DFT results

Calculations on Ba3PuTe4 (Cmmm) with HSE06 yield a theoretical single-spin-channel band gap of 2.20 eV.